Simulation summary

| formula | case | functional | remark | stretched Ni-O bond length in the TS geometry (bond breaking) [Å] | magnitude of the imaginary frequency at the transition state in the rigid-slab approximation [cm-1] | net charge on the adsorbate at the saddle point (Bader partitioning) [e] | zero-point energy contribution to the forward activation barrier [eV] |
|---|---|---|---|---|---|---|---|
| reaction Ni(acac)* → Ni* + acac* on Al-terminated Ni2Al3(10-11) | acac: acetylacetonate | rev-vdW-DF2 | the barrier may be too low, as DFT didn't follow the whole path; the barrier may be far too high, as the path may not begin at the reactant's lowest pose; an earlier saddle may be higher | 3.03 | 31 | -3.02 | 0.01 |